{"formula": "Cd7S2Se3Te2", "sg": "Cm, No. 8", "case": "chlorine on the tellurium site (site 1 of 2), site fraction 1/6", "xc": "vdW-DF3-opt2", "remark": "doubtful: it includes the strain energy of another functional's geometry", "substitutional energy [eV]": -0.5}
{"formula": "intermetallic CuAuSn", "sg": "F-43m, No. 216", "xc": "DFT (PBEsol)", "remark": "without LO-TO splitting", "highest phonon wavenumber at q = 0 (without LO–TO splitting) [cm⁻¹]": 190}